Formula, Space group, Method, Result
Rh3CuZn4, I4/mmm, r2SCAN, reaction energy for release of solid zinc 0.62 eV per Zn atom; first-step mass loss due to Zn release 4.1 %
H2Mg4O5, "P-3m1, #164", r2SCAN+rVV10, magnetic moment 0.00 μ_B/atom